Simulation summary

Compound, Space group, Case, Theory, Remark, Result
ordered Na2Mo0.5W0.5O4, F-43m, +2.4% uniaxial strain along [110], GGA-PBEsol, doubtful, electron effective mass 7.31 electron masses
CaMnS2, I41/amd, -, GGA-PBE, -, formation energy -1.3 eV per atom